Calculated properties

PdTe4 (space group Pmna); r2SCAN+rVV10; mean Bader atomic volume of palladium 17.9 Å³; mean Bader atomic volume of tellurium 30.7 Å³